Computed values

β-Si3N4(0001) surface terminated with 6.0 NH2 and 6.0 NH per nm², gain peak (mostly the scissor of NH2 bonded to Hf) in the infrared difference spectrum (after less before, reacting groups only, field normal to the surface, 20 cm-1 line width) of the step N-Hf(NH2)(NEtMe)2* + NH3 → N-Hf(NH2)2(NEtMe)* + HNEtMe (earlier: Hf(NEtMe)4 binds at N-H and loses NEtMe as HNEtMe, then NH3 replaces the grafted group's NEtMe with NH2, releasing HNEtMe), computational cell 1.5 nm² in area | r2SCAN+rVV10 (remark: such values missed their lab check in r2SCAN+rVV10; the product may have lower forms) | harmonic vibrational frequency: 1528 cm^-1
amorphous SiO2 with 4.1 OH per nm², band of the N-C stretch of CH2 bonded to C and N (mixed with the rock of CH3 bonded to C; C-C stretch of CH3 bonded to C; the lower in wavenumber of 2 such; one mode per cell) at the reacting site before the step (O)2Hf(NEtMe)2* + H2O → (O)2Hf(NEtMe)(OH)* + HNEtMe (earlier: Hf(NEtMe)4 binds at O-H and loses NEtMe as HNEtMe, then the grafted group loses NEtMe as HNEtMe to another O-H), 1.5 nm² cell | rev-vdW-DF2 (remark: such values missed their lab check in r2SCAN+rVV10; one small patch, and a learned potential made the glass) | harmonic vibrational frequency: 866 cm^-1
polar orthorhombic HfO2 (Pca2_1, no. 29), Ta substituting for Hf next to a H interstitial defect, charge -2, C1 symmetry, local vibrational mode: the 3rd highest of 3 | PBEsol at r2SCAN's lattice | harmonic frequency: 841 cm^-1
W(110) (clean), band of the C-C stretch of CH bonded to two C and W (the 2nd highest in wavenumber of 3 such; one mode per cell) at the reacting site after the step aniline → NHPh* + H* (aniline dissociates at a bond to H), computational cell 1.1 nm² in area | rev-vdW-DF2 (remark: such values missed their lab check in r2SCAN+rVV10; the product may have lower forms) | harmonic vibrational frequency: 1274 cm^-1
GaN(10-10) (bare), band of the symmetric C-H stretch of CH3 bonded to N (2 modes per cell) at the reacting site after the step SiMe3(NMe2) → SiMe3* + NMe2*, computational cell 1.0 nm² in area | r2SCAN+rVV10 (remark: the product may have lower forms) | intensity-weighted centroid of the harmonic frequencies: 2916 cm^-1 | band position with Morse anharmonic correction: 2778 cm^-1 | harmonic frequency with H replaced by D: 2090 cm^-1
amorphous InGaZnO4 with 6.9 OH per nm², band of the bend of OH bonded to two Zn (the lower in wavenumber of 2 such; one mode per cell) at the reacting site after the step O-H* + O-AlMe2* → (O)2AlMe* + CH4 (earlier: AlMe3 monomer binds at O-H and loses Me as CH4), 1.2 nm² cell | rev-vdW-DF2 (remark: such values missed their lab check in r2SCAN+rVV10; one small patch, and a learned potential made the glass; the product may have lower forms) | harmonic vibrational frequency: 780 cm^-1
Al(111) (clean), gain peak (mostly the antisymmetric C-H stretch of CH3 bonded to N; the highest in wavenumber of 5 such) in the infrared difference spectrum (after less before, reacting groups only, field normal to the surface, 20 cm-1 line width) of the step Hf(NMe2)4 → Hf(NMe2)3* + NMe2*, computational cell 1.1 nm² in area | r2SCAN+rVV10 (remark: such values missed their lab check in r2SCAN+rVV10; the product may have lower forms) | harmonic vibrational frequency: 3079 cm^-1
HfSiO4 (I4_1/amd, no. 141), Al substituting for Si next to a Si-on-Hf antisite, charge -2, C1 symmetry, local vibrational mode: the highest of 2, in a phonon gap | HSE06 at r2SCAN's lattice (remark: its lab check passed, but had no case like this) | harmonic frequency: 821 cm^-1
diamond cubic Si (Fd-3m, no. 227), B at a substitutional site next to a Cr interstitial defect, charge +1, Cs but nearly C3v symmetry, local vibrational mode: the highest of 2 | RPBE at r2SCAN's lattice | harmonic wavenumber for a supercell of 64 lattice sites with single-k-point sampling: 649 cm^-1
Ru(0001), with a quarter layer of O in hcp hollows (2×2), band of the symmetric Ru-C stretch of CH bonded to two C and Ru (one mode per cell) at the reacting site after the step RuCp2 → Ru(C5H5)* + C5H5*, computational cell 1.0 nm² in area | r2SCAN+rVV10 (remark: such values missed their lab check in r2SCAN+rVV10; the product may have lower forms) | harmonic vibrational frequency: 355 cm^-1 | harmonic frequency with H replaced by D: 338 cm^-1
α-Al2O3 (R-3c, no. 167), N substituting for O next to a vacant O site, charge 0, C1 symmetry, local vibrational mode: the only one | PBEsol at r2SCAN's lattice (remark: its lab check passed, but had no case like this) | harmonic frequency: 912 cm^-1
Mo(110) (clean), band of the symmetric N-C stretch of CH3 bonded to N (one mode per cell) at the reacting site before the step NMe2* → MeN=CH2* + H* (earlier: NMe2 is adsorbed alone), computational cell 1.1 nm² in area | r2SCAN+rVV10 (remark: such values missed their lab check in r2SCAN+rVV10) | harmonic vibrational frequency: 915 cm^-1 | harmonic frequency with H replaced by D: 789 cm^-1
diamond-cubic Ge (Fd-3m), S on Ge's site next to interstitial H, at the measured lattice, charge +1, C3v symmetry, local vibrational mode: the 2nd highest of 3, a bend or wag of H across its bond to Ge, 2-fold degenerate | DFT (PBEsol) (remark: the cell may be too small) | harmonic wavenumber for a supercell of 64 lattice sites with single-k-point sampling: 523 cm^-1
clean Si0.5Ge0.5(001)-2×1, band of the antisymmetric deformation of CH3 bonded to Si (2 modes per cell) at the reacting site after the step SiH3CH3(g) → SiH2CH3* + H* (at the two atoms of one dimer (bare Si and bare Si)), computational cell 2.5 nm² in area | rev-vdW-DF2 (remark: the product may have lower forms) | intensity-weighted centroid of the harmonic frequencies: 1400 cm^-1
hydroxylated hexagonal La2O3(0001) surface with 10.0 OH/nm², band of the bend of OH bonded to three La (the highest in wavenumber of 3 such; one mode per cell) at the reacting site before the step O-H* + MoO2Cl2 → O-MoO2Cl* + HCl, computational cell 1.2 nm² in area | DFT (PBEsol) (remark: such values missed their lab check in r2SCAN+rVV10; one of several forms of this termination) | harmonic vibrational frequency: 839 cm^-1
CuAu-I ordered InGaAs2 (P-4m2), Sn on In's site next to interstitial H, In and Ga in alternate (001) planes (the real alloy is mostly random), charge 0, Cs symmetry, local vibrational mode: the 3rd highest of 3, a bend or wag of H across its bond to Sn | r2SCAN meta-GGA | harmonic frequency: 657 cm^-1 | harmonic wavenumber for a supercell of 64 lattice sites with single-k-point sampling: 674 cm^-1 | harmonic LVM frequency ω after D-for-H substitution at the defect: 469 cm^-1